Simulation summary

According to DFT (r2SCAN), Ba2Pd6Si (P-3m1, #164) has a net magnetic moment μ of 0.00 Bohr magnetons per atom.